DFT results

Compound	System	Method	Remark	Lower limit of log10 of the uptake rate on Mo(110) over that on H-terminated cristobalite (250 °C)	Lower limit of log10 of the uptake rate on Mo(110) over that on H-terminated cristobalite (400 °C)	Lower limit of log10 of the uptake rate on Mo(110) over that on H-terminated cristobalite (550 °C)	Upper limit of log10 of the uptake rate on Mo(110) over that on H-terminated cristobalite (250 °C)	Upper limit of log10 of the uptake rate on Mo(110) over that on H-terminated cristobalite (400 °C)	Upper limit of log10 of the uptake rate on Mo(110) over that on H-terminated cristobalite (550 °C)
bare Mo(110) versus α-cristobalite SiO2(101) with 4.9 Si-H per nm²	initial uptake of MoCl5 with no inhibitor, gas-phase precursor at a pressure of 10 Pa	transition-state theory on r²SCAN+rVV10 (no better than guessing on published processes)	this method missed its lab check on sticking probabilities; first steps on ideal surfaces, not a film's selectivity; the limits are for a further step that takes 1 s or no time; this approach missed its lab check on selectivity; uptake on Mo(110) may be too high	9	8	7.4	13.2	11.3	10.1